Calculated properties

Ta-Pd-Cu compound TaPd6Cu5, (010) surface slab, ~12 Å thick ({110} of the parent tetragonal lattice) by HSE06 → calculated band gap 0.00 eV
Ti5CrN6 (titanium chromium nitride) (C2/m), (010) surface, 4.4 Å slab by PBEsol (remark: not the ground state) → net magnetic moment 0.15 μB per atom
Zr-Pd compound ZrPd2 (I4/mmm), neutral Vac_Pd defect, Pd-rich case, periodic cell with 27 atoms by PET-OMAD-S (machine-learned potential) → formation energy 1.96 eV
Fr2NaAsBr6 (Fm-3m), neutral Vac_Fr defect, 40-atom cell, μi = μi(pure element) by PBEsol → formation energy 4.65 eV
La-Ni-Ga compound LaNiGa (P63/mmc), (11-20) surface, 6.4 Å slab by r2SCAN → density of states within about 0.2 eV of the Fermi level 0.976 states/eV per atom
BaMgCuAs2 (barium magnesium copper arsenide) (I-4m2), (100) surface, 6.3 Å slab by PBEsol → density of states within about 0.2 eV of the Fermi level 0.424 states/eV per atom
SrNiAgGe (strontium nickel silver germanide) (P4/nmm), (100) surface, 7.9 Å slab by PBEsol → surface energy 0.76 J/m²
Sr2ScBiO6 (strontium scandium bismuth oxide) (R-3), (11-20) surface, 11.6 Å slab by HSE06 → calculated band gap 2.89 eV
Hf3ZrO2 (C2/m) by PBEsol → density of states within about 0.4 eV of the Fermi level 0.407 states/eV per atom, shear modulus (Hill average) 113.2 GPa, Young's modulus (Hill average) 280.7 GPa, highest zone-centre vibration of the computed cell 453.1 cm⁻¹, energy of mixing from Zr2O and Hf2O in the Pnnm structure 0.776 meV/atom, Poisson's ratio (Hill average) 0.239
IrNiSe4 (iridium nickel selenide) (C2/m), S_Se defect (next to 2 Ir and 1 Ni), 1 out of 24 by r²SCAN+D3(BJ) → lattice constant a 11.77 Å, lattice constant b 3.618 Å, lattice constant c 6.251 Å, mean distance from the doped site to its 3 nearest neighbours 2.336 Å, change in volume per atom -0.606 %
La-Rh-Ag-Ga compound LaRhAgGa2 (P4/nmm) by PET-OMAD-S (machine-learned potential) → formation energy -0.60 eV per atom
Y2RhAl4Ge2 (yttrium rhodium aluminum germanide) (I4/mmm) by HISS → density of states within about 0.2 eV of the Fermi level 0.190 states/eV per atom
hexagonal palladium monotelluride, Ir_Pd defect, 1 out of 16 by MS-PBEl → density of states within about 0.4 eV of the Fermi level 0.508 states/eV per atom
Pd2NiTe2 (palladium nickel telluride) (Ibam) by HISS → density of states within about 0.2 eV of the Fermi level 0.457 states/eV per atom
Sr-Mg-In compound SrMg2In9 (P4/mmm) by r2SCAN (remark: doubtful) → density of states within about 0.4 eV of the Fermi level 0.395 states/eV per atom
TiNiGe2 (P4/nmm), (100) surface, 5.5 Å film by HSE03 (remark: doubtful: it includes the strain energy of another functional's geometry) → surface energy 1.81 J/m²
La-Sc-Ag-Ga compound LaScAgGa, (110) surface slab, thickness: approx. 13 Å by r2SCAN → calculated band gap 0.00 eV
Ta-Nb-W compound Ta2NbW5 (P-4m2), Sc_Nb defect, 1 out of 4 by BEEF-vdW (remark: doubtful: it includes the strain energy of another functional's geometry) → substitution energy 1.13 eV
GeSi2 (I41/amd), (110) surface, slab thickness 5.5 Å, H-passivated by r2SCAN (remark: doubtful: the cells may differ in a second way, such as a distortion that only some of them made, so their differences needn't come from the stated change) → ionization potential 5.45 eV
Pt3B (platinum boride) (P2221) by HSE06 → density of states within about 0.4 eV of the Fermi level 0.348 states/eV per atom
SnPtS2Te2 (Imm2), (110) surface, 10.8 Å slab by HSE06 (remark: doubtful: it includes the strain energy of another functional's geometry) → surface energy 0.46 J/m²
Ba5TaNb3O15 (P3m1) by PBEsol → formation energy -3.10 eV per atom
W2VMoS2Te5Se (P1) by HSE06+D3(BJ) (remark: doubtful: it includes the strain energy of another functional's geometry) → formation energy -0.41 eV per atom
LaGaAl2O6 (P-1) by rMS-RPBEl (remark: doubtful) → hole mass (harmonic mean over directions) 1.173 m_e
Ga5P2Sb3 (R3m), (11-20) surface, 8.3 Å slab by PBEsol → surface energy 0.52 J/m²
molybdenum mononitride (P3m1), Cd_Mo defect, 1 out of 18 by r2SCAN → density of states within about 0.4 eV of the Fermi level 0.504 states/eV per atom
Y2PtGa2 (C2/m), (010) surface, 6.4 Å film by r²SCAN+D3(BJ) → surface energy 1.78 J/m²
Co-Ir compound CoIr3 (Pm-3m) by PBEsol → density of states within about 0.4 eV of the Fermi level 1.381 states/eV per atom
Sr2RhCuO6 (strontium rhodium copper oxide), (100) surface slab, roughly 10 Å in thickness, outermost O sites occupied by S by LDA → density of states within about 0.2 eV of the Fermi level 0.627 states/eV per atom, spin polarisation near the Fermi level -22.50 %, largest spin moment on one atom 0.819 μB
Ca3ZnMnO6 (calcium zinc manganese oxide) (R-3c), Cu_Zn defect, 1 out of 4 by r2SCAN (remark: not the ground state; doubtful) → calculated widest gap near the Fermi level 1.621 eV, calculated gap between filled and empty levels 1.621 eV
GaAl2PSb2 (Imm2), (100) surface, 10.5 Å slab by N12-SX → ionization potential 5.27 eV
Cs2PtCl2Br2 (Pmm2), O_Br defect, 1 out of 8 by r2SCAN → net spin moment of the cell 1 μB, largest spin moment on one atom 0.540 μB